Simulation summary

Formula & Case & Theory & Remark & O 1s binding energy shift in the initial-state approximation, relative to the O mean in the pristine film [eV] & Initial-state O 1s core-level shift (CLS) from the same atom's binding energy in the pristine structure [eV] \\
\hline
amorphous InGaZnO4 of low density (5.24 g/cm³) & O atom (bonded to 2 Ga and 1 Zn; 3.68 Å from the defect) at interstitial H (charge -1; as a hydroxyl; nearest metals Zn at 2.5 Å, In at 2.7 Å, In at 2.7 Å, Zn at 3.1 Å and In at 3.3 Å) & r2SCAN & not checked against measurements; a learned potential made the glass; it may ionize in a larger cell; metals trap two of the electrons, and in HSE06 such forms are almost never as stable as charge +1; includes a lasting rearrangement of the glass; without the cell's charged background, about 0.2 eV higher per unit of positive charge; with the core hole its sign may differ & 0.30 & 0.10 \\